[HSE] silicon, Pt_Si-Sn_Si complex, charge +1, spin 1/2, about Cs symmetry, nucleus: Pt with 3 Si at 2.34 to 2.35 Å and 1 Sn at 2.59 Å, part of the defect, 2.35 Å from the atom with the most spin (remark: transition-metal guests' couplings missed their lab check; much of the isotropic part may be the PAW potential's error; the orbital term is left out, and may be large): isotropic hfcc for ¹⁹⁵Pt = -224 MHz